Calculated properties

Compound	Theory	Result
gas-phase reaction WO(CH3O)2Cl2 + CH3OH → WO(CH3O)3Cl + HCl	ωB97X-D3(BJ)	activation entropy at 298 K and 1 bar (from separated reactants, singlet path) -166.1 J/(mol K); zero-point contribution to the activation enthalpy (from separated reactants, singlet path) -7.2 kJ/mol
ligand-exchange pathway from RuOF4 + AlH(CH3)2 to RuH(O)F3 + Al(CH3)2F in the gas phase	ωB97X-D3(BJ)	activation entropy at 298 K and 1 bar (from separated reactants, singlet path) -171.0 J/(mol K); zero-point contribution to the activation enthalpy (from separated reactants, singlet path) 4.5 kJ/mol
the gas-phase abstraction Sn(CH3)4 + CF3 → Sn(CH2)(CH3)3 + CHF3	ωB97X-D3(BJ)	activation entropy at 298 K and 1 bar (from separated reactants, doublet path) -135.5 J/(mol K); zero-point contribution to the activation enthalpy (from separated reactants, doublet path) -11.0 kJ/mol
gas-phase reaction between RuF5 and CH3 yielding RuF4 and CH3F by abstraction	ωB97X-D3(BJ)	activation entropy at 298 K and 1 bar (from separated reactants, quintet path) -136.4 J/(mol K); zero-point contribution to the activation enthalpy (from separated reactants, quintet path) 14.0 kJ/mol